At the r²SCAN+D4 level, Hf3Te2 in I4/mmm shows a density of 10.43 g/cc, a ΔE vs. competing phases of -35 meV/atom and a DOS(E_F) of 0.37 per eV per atom.